the gas-phase protolysis SnCl4 + CH3CH(CH3)OH → Sn(CH3CH(CH3)O)Cl3 + HCl | PW6B95-D3(BJ)//ωB97X-D3(BJ) (remark: the same calculation in ωB97M-V missed its lab check on activation energies; the saddle lies below the separated products) | activation enthalpy at 298 K relative to the separated reactants on the singlet surface 41.1 kJ/mol
reaction C2H2* → 2 CH* on Al-terminated θ-CuAl2(001) precovered with 5.5 N per nm², 1.46 nm² cell | rev-vdW-DF2 (remark: the barrier may be too high, as the path starts above the reactants' lowest state; the surface itself rearranges; the layer rearranges into a higher form than its reference, and a lower one may exist) | carbon–carbon distance in the transition structure (bond being broken) 2.19 Å | rigid-slab imaginary frequency at the first-order saddle point, given as a positive number 342 cm^-1 | transition-state net Bader charge of the adsorbate -2.98 e | ZPVE correction to the forward barrier height -0.08 eV
RhF6* dissociation to RhF5* + F* on O/Rh(111) with 9.9 O atoms/nm², 1.01 nm² cell | harmonic transition-state theory on rev-vdW-DF2 (remark: this method missed its lab check on clean surfaces' barriers; the barrier may be too high, as the path starts above the reactants' lowest state; the layer rearranges into a higher form than its reference, and a lower one may exist; the search may have missed a lower arrangement of the layer; any barrier to entering the layer is left out; no saddle was found on the path; may be too fast, as any rise to the separated fragments isn't counted) | log10(sr) at 300 °C, with sr the reactive sticking coefficient without blocking by the layer 0.0
CCCHCHCC* fragmentation step giving CHCHCC* + C2* on a Ti5Si3(0001) slab with an Si/Ti mixed termination | optB88-vdW//rev-vdW-DF2 (remark: not checked against measurements; the program warned about an electronic state; an adsorbed atom has sunk below the surface) | ΔE_rxn (species adsorbed separately) -1.99 eV
excess Mn atom in non-crystalline Si3N4, charge +1, mean over cells | DFT (r2SCAN) (remark: a learned potential made the glass; the guest binds to a flaw of the glass in some cells) | Bader charge of Mn in the initial state of the migration 1.29 e | total magnetisation at the starting point of the migration path 4 μB | NN distance of Mn (initial state, IS, of the migration path) 2.03 Å | network deformation energy of the glass in the initial configuration of the diffusion hop 2.57 eV
m-hafnia, S–Ti defect pair (S_O–Ti_Hf), charge -2, spin 1, on the O site with 3 Hf at a mean 2.08 Å, about C1 symmetry, nucleus: Ti with 6 O at 2.16 to 2.31 Å and 1 S at 2.33 Å, part of the defect and with the most spin | hybrid DFT (HSE06) (remark: not checked against measurements) | nuclear quadrupole coupling constant CQ of ⁴⁷Ti -35.0 MHz | nuclear quadrupole coupling asymmetry η 0.17
polar orthorhombic (Pca21) Hf0.5Zr0.5O2 with Y on 6.25% of the cation sites and H on 3.12% of the anion sites, stress-free, one quasi-random Hf15Zr15Y2O62H2 cell, single domain, axis 1 the long one and 3 along the polarization as counted from fluorite | DFT (LDA) (remark: not checked against measurements) | C11 397 GPa | C22 394 GPa | C33 380 GPa | C23 135 GPa | C13 130 GPa | C12 164 GPa
sphalerite zinc(II) selenide, As substitutional on Se, net spin 0 μB at charge +1 and 1 μB at charge 0 | r2SCAN + one-dimensional multiphonon theory with HSE06 coupling (remark: one vibration describes it poorly; one charge would lose its carrier to a band; from an extrapolated curve; such values missed their lab check badly, and real capture can be far faster) | hole capture cross section by direct multiphonon emission at 300 K for the defect in charge state 0 1.6e-21 cm²
polar orthorhombic (Pca21) ZrO2, clamped to the polar phase's (101) plane at -2% biaxial strain, in its own lowest orientation | HSE06 on r2SCAN+rVV10 geometries (remark: not checked against measurements) | theoretical E_gap 5.52 eV
4H-silicon carbide, complex of a vanadium substitutional on Si and the H interstitial, 4H polytype, charge +2, on the Si site with 4 C at 1.88 to 1.89 Å, atom: C with 1 H at 1.09 Å and 3 Si at 1.87 Å, 1.1 Å from the defect | HSE06 ΔSCF on r2SCAN geometries (remark: such values missed their lab check; it made C-H's shift too negative) | C 1s binding energy shift with respect to the corresponding site in the pristine bulk 0.98 eV | C 1s XPS chemical shift vs. the mean of all carbon sites in the defect-free crystal 1.00 eV
the first transition state in the aqueous cleavage of the Ti-N bond of Ti(OH)3-NH2 (a cluster model of the oxidised surface of a nitride of Ti) by HCl, 3 further explicit waters, etchant at 1 mol/L, its parts already together, a path on which the metal first binds the new group; at this point: Ti-Cl forms | ωB97M-V/SMD//B3LYP-D4 | WBI of the Ti–N bond to the leaving group 0.41 | Wiberg bond order (WBO) of the forming titanium–chlorine bond 0.24
solid Ta(C5Me5)2H3, molecular crystal, space group P21/c, 8 formula units per primitive cell | PBE0-D4//rev-vdW-DF2 (remark: the same calculation in rev-vdW-DF2 missed its lab check on differences between like compounds) | static sublimation energy without vibrational contributions 98.8 kJ/mol | enthalpy of sublimation at 298 K, estimated as the static sublimation energy minus 2RT 93.9 kJ/mol | D4 London dispersion contribution to the sublimation energy (no vibrations) 116.1 kJ/mol